First-principles data

LAK on r²SCAN geometries run on amorphous 2:2:1 indium-gallium-zinc oxide, hydroxyl's O at interstitial H (charge -1; with two electrons trapped on metals) (remark: such values missed their lab check; a learned potential made the glass; some sites may ionize in a larger cell; some sites aren't minima in HSE06; some sites include a lasting rearrangement of the glass; most sites are probably less stable than at charge +1) finished: absolute value of C_Q(¹⁷O), averaged over 33 sites = 5.57 MHz, unsigned ¹⁷O QCC (C_Q), min. over 33 sites = 2.03 MHz, greatest magnitude of C_Q = e²qQ/h for ¹⁷O among 33 sites = 7.55 MHz, variability (1 SD) in the magnitude of the ¹⁷O QCC (C_Q) across 33 sites = 1.11 MHz, mean magnitude of the nuclear quadrupole coupling constant C_Q of ¹⁷O over the 5 sites bonded to 2 In = 6.20 MHz
hybrid DFT (HSE06) run on zinc-blende GaAs (space group F-43m), Te on As's site next to a vacancy of Ga, charge -1, spin 1/2, about Cs symmetry, nucleus: As with 3 Ga at 2.42 to 2.45 Å, 3.68 Å from the atom with the most spin, mean of 2 alike (remark: sensitive to the k-mesh; the isotropic part lacks core polarization; in a test radical the isotropic part was over 25% off the all-electron value) finished: ⁷⁵As principal hyperfine coupling constant of smallest magnitude = 82.1 MHz, intermediate-magnitude principal value of the ⁷⁵As hyperfine tensor = 83.6 MHz, largest-magnitude principal value of the ⁷⁵As hyperfine tensor = 129 MHz
ωB97X-D3(BJ) run on reactant complex of the gas-phase abstraction W((CH3)3CN)2(N(CH3)2)2 + H → W(CH3C(CH2)(CH3)N)((CH3)3CN)(N(CH3)2)2 + H2, doublet finished: C–H distance (bond broken in the reaction) = 1.10 Å, carbon-hydrogen bond order from Mayer analysis for the bond that the reaction breaks = 0.96, interatomic distance for the H-H bond made in the reaction = 3.26 Å, H–H Mayer bond order (bond formed in the reaction) = 0.00
r²SCAN on r²SCAN+rVV10 geometries run on freestanding (101)-oriented tetragonal HfO2 (P42/nmc) thin film with a thickness of 6 cation layers, indexed on a 3.6 × 3.6 × 5.2 Å cell, with 2 H2O taken up on each face, doped with 2 Al for Hf and 1 O vacancy per 45 Å² cell, dopants in the second cation layer at the face with the lower vacuum level before doping (remark: not checked against measurements; includes the doped film's leaving its phase; sensitive to the arrangement of H) finished: change in vacuum level difference upon doping (initially higher-E_vac face minus initially lower-E_vac face) = 2.58 eV
hybrid DFT (HSE06) run on wurtzite aluminum nitride, complex formed by a S atom occupying a N lattice site and a S atom occupying a N lattice site, in its lowest form at each charge (remark: not checked against measurements) finished: hydrostatic strain-induced shift in formation energy for charge state q = 0 at ΔV/V = -1.5% = 564 meV, hydrostatic strain-induced shift in formation energy for charge state q = 0 at ΔV/V = +1.5% = -555 meV, formation energy at -2% (001) biaxial strain relative to the unstrained crystal, q = 0 = 878 meV, formation energy at +2% (001) biaxial strain relative to the unstrained crystal, q = 0 = -953 meV, formation enthalpy change of the defect in charge state 0 with uniaxial loading along [100] to -1% strain, preferred orientation = 128 meV, formation enthalpy change of the defect in charge state 0 with uniaxial loading along [100] to +1% strain, preferred orientation = -205 meV
PBEsol ΔSCF on r²SCAN+rVV10 geometries run on bare Cu(111), C atom (bonded to O and 2 C; one of 2 alike) of intact adsorbed 2,2,6,6-tetramethyl-3,5-heptanedione (enol), coverage 0.67 per nm² (remark: its lab check passed, but had no case like this) finished: C 1s binding energy (referenced to the Fermi level, calibrated to one measured line) = 285.83 eV
r²SCAN on r²SCAN+rVV10 geometries run on (101) surface of α-cristobalite SiO2 with a single-silanol density of 4.9 nm⁻², O atom (in C10H10O3Y; bonded to O and C; one of 2 alike) of the adsorbed product of the step O-Y(C5H5)2* + O3 → O-Y(C5H5)(C5H5O3)* (earlier: YCp3 binds at O-H and loses Cp as CpH), coverage 0.61 per nm² (remark: the product may have lower forms) finished: ground-state partial charge on O from Bader analysis = -0.51 e, spread of initial-state O 1s binding-energy shifts over like sites (maximum minus minimum) = 0.13 eV
PBEsol on rescaled r²SCAN geometries run on tantalum nitride (space group P-6m2), V_N–Ar complex, Ar next to 6 Ta and 8 N (remark: not checked against measurements; the small cell strains the interstitial, raising its energy; a lower, broken-up form of the interstitial isn't counted) finished: binding energy of interstitial argon to the vacancy excluding ZPE (positive for attraction) = 7.80 eV, vacancy trap binding energy for the argon interstitial (attraction positive, r2SCAN ZPVE included) = 7.80 eV
hybrid DFT (HSE06) run on diamond-cubic germanium (space group Fd-3m), complex formed by substitutional N and an O interstitial defect, at the measured lattice, charge 0, spin 1/2, about C1 symmetry, nucleus: Ge with 4 Ge at 2.45 Å, 4.01 Å from the atom with the most spin (remark: the isotropic part lacks core polarization) finished: germanium-73 hyperfine tensor eigenvalue closest to zero = -15.0 MHz, intermediate-magnitude principal value of the ⁷³Ge hyperfine tensor = -15.5 MHz, ⁷³Ge principal hyperfine coupling constant (largest in magnitude) = -21.1 MHz
hybrid DFT (HSE06) run on H interstitial near the Si(001) interface with Si2N2O, 1.0 Å into the Si from interface 1, bonded to 1 Si at charge +1, bonded to 1 Si at charge -1 (remark: one site in one model; its depth differs with its charge) finished: spin-only total magnetic moment of the supercell, charge state -1 = 0.00 μ_B, shortest bond length of the H atom, to Si, charge state -1 = 1.601 Å, IAO partial charge on H (charge state -1) = -0.21 e
harmonic transition-state theory on RPBE//rev-vdW-DF2 run on fragmentation of surface-bound Al(CH3)3 into Al(CH3)2 and CH3 adsorbates on Al-terminated Al3Ti(110) after preadsorption of 6.4 × 10¹⁴ I atoms/cm², 1.4 nm² cell (remark: the layer has a lower arrangement that the search missed; the layer rearranges into a higher form than its reference, and a lower one may exist) finished: log₁₀ of the reaction probability per gas-surface collision at 300 °C, without blocking by the layer = -19.8
RPBE//rev-vdW-DF2 run on reaction Rh(PF3)* → Rh* + PF3* on Al/Rh-terminated RhAl(110) precovered with 11.9 Al per nm², 1.01 nm² cell (remark: this method puts whole depositions too far uphill) finished: reaction energy E_rxn, non-interacting separate adsorbates = 0.50 eV